## Hf2PbB in P63/mmc
r2SCAN meta-GGA results
net spin moment: 0.00 Bohr magnetons per atom